Task: estimate the MGGAC result for Te8TiWZr2 [No. 12].
Answer: density of states within about 0.4 eV of the Fermi energy 0.515 states/eV per atom

Task: estimate the rVV10 result for F2H18N2PdSn6 [No. 12] (at 6 GPa).
Answer: V/N 11 Å3/atom

Q: What does PET-OMat-S (machine-learned potential) give for Al9Cu4Ni2 [No. 164]?
A: The bulk modulus B is 114 GPa.

Q: What does rev-vdW-DF2 give for HfSnVS6 [P312]?
A: The V/N is 21 Å3/atom.